Computed values

Compound & System & Method & Remark & Piezoelectric modulus e$_{31}$ [C/m²] & Piezoelectric modulus e$_{15}$ [C/m²] & Effective e$_{31}$ of a clamped film [C/m²] \\
\hline
wurtzite-type Al$_{0.67}$Sc$_{0.33}$N with calcium substituted on 8.33% and titanium on 8.33% of the cation sites & stress-free, Al$_{24}$Sc$_{16}$Ti$_4$Ca$_4$N$_{48}$ SQS supercell, one configuration, monodomain & hybrid DFT (HSE06) & not checked against measurements & -0.63 & -0.19 & -2.92 \\